We ran DFT (r2SCAN) on Sc<sub>4</sub>HfN<sub>5</sub> [Immm] and found that its DOS within ~0.4 eV of E<sub>F</sub> is 0.139 states/eV per atom.

When gadolinium substituting for ruthenium in RuO<sub>2</sub> [Pa-3] (sublattice concentration 1/8) is calculated with PBEsol+SOC, the DOS within ~0.4 eV of E<sub>F</sub> is 0.591 states/eV per atom, the M<sub>tot</sub> per cell is 6.681 Bohr magnetons, the highest spin magnetic moment among all atomic sites is 6.678 Bohr magnetons and the largest magnitude of the atomic orbital moment μ<sub>L</sub> is 0.019 Bohr magnetons.

When HfTi<sub>2</sub>Mn<sub>8</sub>Zn [P3m1] is calculated with hybrid DFT (HSE06), the DOS within ~0.4 eV of E<sub>F</sub> is 0.663 states/eV per atom.

We ran r²SCAN+SOC on neutral antisite titanium on the aluminum sublattice in TiIrCuAl [F-43m] (32-site supercell) and found that its DOS within ~0.4 eV of E<sub>F</sub> is 0.596 states/eV per atom.